First-principles data

Within r2SCAN+rVV10, NaZnBi in P4/nmm is found to have an average volume per atom of 25.3 A^3/atom.

Within r2SCAN+U, Na$_3$CoF$_6$ (sodium hexafluorocobaltate(III)) in P$\bar{1}$ is found to have a maximum local magnetic moment of 3.16 μB, a saturation magnetisation μ_0M_s of 0.00 T and a ferromagnetic stabilization energy relative to the lowest competing magnetic order of -1 meV per magnetic atom.

sulvanite-type copper tantalum telluride was studied in r²SCAN, where its density ρ equals 6.91 g/cm^3, its energy relative to competing phases equals -91 meV per atom and its cohesive energy (E$_{coh}$) equals 3.92 eV/atom.

Within r2SCAN+U, with Ce³⁺ and U = 5 eV, Li8CeC in P4/nmm (U: 5, valence: 3) is found to have a band gap calculated using r²SCAN+U with explicit 4f electrons of 0.00 eV.